Simulation summary

| compound | space group | method | energy of formation [eV per atom] |
|---|---|---|---|
| Hf3TaC2As2 | P3m1 | r2SCAN | -1.01 |